First-principles data

1. reaction Rh(cod)(Cp)* + O* → Rh(cyclo[CCHCHCHCH])(cod)* + OH* on Rh(111), cod: 1,5-cyclooctadiene: r²SCAN+rVV10//rev-vdW-DF2 (remark: this method puts whole depositions too far uphill; the slab's lower magnetic state isn't used) reaction energy (each species adsorbed separately) -1.80 eV